{"formula": "Ni3Sb4", "sg": "C2/m", "case": "at 7.5 GPa", "xc": "DFT-r2SCAN", "density of states N(E) averaged over approximately EF ± 0.2 eV [states/eV per atom]": 0.445}
{"formula": "Al₃S₄", "sg": "C2/m, monoclinic", "xc": "HISS", "density of states N(E) averaged over approximately EF ± 0.2 eV [states/eV per atom]": 0.119}